Q: What does transition-state theory on r²SCAN+rVV10 give for bis(ethylcyclopentadienyl)ruthenium adsorbed on a full inhibitor layer of imidazole (bound by imidazole → C3H3N2* + ½ H2; 6.1 per nm²), less one molecule per cell, on pristine Cu(111) (in-plane cell area 1.48 nm²) (remark: not checked against measurements; with estimated vibrations)?
A: The activation energy of non-dissociative desorption at 250 °C (Arrhenius) is 0.67 eV, the log10 of the desorption prefactor of the molecularly adsorbed species in s⁻¹ at 250 °C is 18.2, the log10 of the molecular desorption rate constant in s⁻¹ at 150 °C is 10.2, the log10 of the molecular desorption rate constant in s⁻¹ at 250 °C is 11.8 and the log10 of the molecular desorption rate constant in s⁻¹ at 350 °C is 12.8.

Q: What does transition-state theory on HSE06-D3(BJ)//r²SCAN+rVV10 give for dicarbonyl(cyclopentadienyl)cobalt adsorbed on a full inhibitor layer of bis(dimethylamino)dimethylsilane (bound by SiMe2(NMe2)2 + H* → SiC4H12N* + C2H7N; 2.1 per nm²) on amorphous SiO2 with 4.1 OH per nm² (1.45 nm² cell) (remark: not checked against measurements; one patch of a glass that a learned potential made; the slab has a lower form; with estimated vibrations)?
A: The activation energy of non-dissociative desorption at 250 °C (Arrhenius) is 0.55 eV, the log10 of the molecular desorption rate constant in s⁻¹ at 150 °C is 10.6, the log10 of the molecular desorption rate constant in s⁻¹ at 250 °C is 11.9 and the log10 of the molecular desorption rate constant in s⁻¹ at 350 °C is 12.7.

Q: What does transition-state theory on r²SCAN+rVV10 give for MoOCl4 adsorbed on Ru(0001) with 1 ML of H in fcc hollow sites (in-plane cell area 1.01 nm²) (remark: not checked against measurements; another reaction may be faster; crowded by its periodic images; the adsorbed molecule is an ion)?
A: The activation energy of non-dissociative desorption at 250 °C (Arrhenius) is 0.91 eV, the log10 of the desorption prefactor of the molecularly adsorbed species in s⁻¹ at 250 °C is 16.3, the log10 of the molecular desorption rate constant in s⁻¹ at 150 °C is 5.5, the log10 of the molecular desorption rate constant in s⁻¹ at 250 °C is 7.6, the log10 of the molecular desorption rate constant in s⁻¹ at 350 °C is 8.9 and the log10 of the molecular desorption rate constant in s⁻¹ at 450 °C is 9.9.

Q: What does transition-state theory on rev-vdW-DF2//r²SCAN+rVV10 give for tetrakis(dimethylamido)hafnium adsorbed on a full inhibitor layer of pinacolborane (bound by HBpin → BC6H12O2* + ½ H2; 2.7 per nm²), less one molecule per cell, on bare W(110) (1.48 nm² cell) (remark: not checked against measurements; with estimated vibrations)?
A: The activation energy of non-dissociative desorption at 250 °C (Arrhenius) is 0.88 eV, the log10 of the molecular desorption rate constant in s⁻¹ at 150 °C is 8.5, the log10 of the molecular desorption rate constant in s⁻¹ at 250 °C is 10.6 and the log10 of the molecular desorption rate constant in s⁻¹ at 350 °C is 11.9.

Task: estimate the transition-state theory on rev-vdW-DF2//r²SCAN+rVV10 result for (cyclopentadienyl)tris(dimethylamido)hafnium adsorbed on unpassivated a-HfO₂ slab without adsorbates (in-plane cell area 1.19 nm²) (remark: this method missed its lab check on desorption; crowded by its periodic images; one patch of a glass that a learned potential made).
Answer: activation energy of non-dissociative desorption at 250 °C (Arrhenius) 2.35 eV, log10 of the molecular desorption rate constant in s⁻¹ at 150 °C -4.3, log10 of the molecular desorption rate constant in s⁻¹ at 250 °C 1.1, log10 of the molecular desorption rate constant in s⁻¹ at 350 °C 4.7 and log10 of the molecular desorption rate constant in s⁻¹ at 450 °C 7.3

Q: What does transition-state theory on optB88-vdW//r²SCAN+rVV10 give for Mo(CO)6 adsorbed on a full inhibitor layer of trichloro(propyl)silane (bound by Si(nPr)Cl3 → SiC3H7Cl2* + Cl*; 1.7 per nm²), less one molecule per cell, on TiN(100) (clean surface) (in-plane cell area 1.78 nm²) (remark: not checked against measurements; its electronic state is in doubt; with estimated vibrations)?
A: The activation energy of non-dissociative desorption at 250 °C (Arrhenius) is 1.35 eV, the log10 of the molecular desorption rate constant in s⁻¹ at 150 °C is 2.8, the log10 of the molecular desorption rate constant in s⁻¹ at 250 °C is 5.9 and the log10 of the molecular desorption rate constant in s⁻¹ at 350 °C is 8.0.

Q: What does transition-state theory on r²SCAN+rVV10 give for bis(ethylcyclopentadienyl)ruthenium adsorbed on a full inhibitor layer of aniline (bound by aniline → C6H6N* + ½ H2; 3.0 per nm²) on bare Rh(111) (0.99 nm² cell) (remark: not checked against measurements; crowded by its periodic images; r2SCAN+rVV10's magnetism here may be an artefact; with estimated vibrations)?
A: The activation energy of non-dissociative desorption at 250 °C (Arrhenius) is 1.06 eV, the log10 of the desorption prefactor of the molecularly adsorbed species in s⁻¹ at 250 °C is 18.2, the log10 of the molecular desorption rate constant in s⁻¹ at 150 °C is 5.6, the log10 of the molecular desorption rate constant in s⁻¹ at 250 °C is 8.0 and the log10 of the molecular desorption rate constant in s⁻¹ at 350 °C is 9.7.

Task: estimate the transition-state theory on optB88-vdW//r²SCAN+rVV10 result for MoO2Cl2 adsorbed on a full inhibitor layer of aniline (bound by aniline → C6H6N* + ½ H2; 3.9 per nm²), less one molecule per cell, on Mo(110)-(2×1)-O (0.5 ML, threefold hollow sites) (in-plane cell area 1.82 nm²) (remark: not checked against measurements; with estimated vibrations).
Answer: activation energy of non-dissociative desorption at 400 °C (Arrhenius) 1.76 eV, log10 of the molecular desorption rate constant in s⁻¹ at 250 °C 0.8, log10 of the molecular desorption rate constant in s⁻¹ at 400 °C 4.6 and log10 of the molecular desorption rate constant in s⁻¹ at 550 °C 7.0

Task: estimate the transition-state theory on optB88-vdW//r²SCAN+rVV10 result for tricarbonyl(trimethylenemethane)ruthenium adsorbed on a full inhibitor layer of (dimethylamino)trimethylsilane (bound by SiMe3(NMe2) → SiC4H12N* + CH3*; 0.9 per nm²) on unpassivated a-Al₂O₃ slab without adsorbates (in-plane cell area 1.11 nm²) (remark: not checked against measurements; one patch of a glass that a learned potential made; with estimated vibrations).
Answer: activation energy of non-dissociative desorption at 250 °C (Arrhenius) 0.98 eV, log10 of the molecular desorption rate constant in s⁻¹ at 150 °C 5.8, log10 of the molecular desorption rate constant in s⁻¹ at 250 °C 8.1 and log10 of the molecular desorption rate constant in s⁻¹ at 350 °C 9.6

Task: estimate the transition-state theory on optB88-vdW//r²SCAN+rVV10 result for MoO2Cl2 adsorbed on a full inhibitor layer of aniline (bound by aniline + OH* → C6H6N* + H2O; 3.6 per nm²) on wurtzite CoO(0001) with 5.7 bridging OH per nm² (a model of cobalt's native oxide) (1.40 nm² cell) (remark: not checked against measurements; this method nearly closes the oxide's gap; with estimated vibrations).
Answer: activation energy of non-dissociative desorption at 400 °C (Arrhenius) 2.06 eV, log10 of the molecular desorption rate constant in s⁻¹ at 250 °C -2.0, log10 of the molecular desorption rate constant in s⁻¹ at 400 °C 2.5 and log10 of the molecular desorption rate constant in s⁻¹ at 550 °C 5.3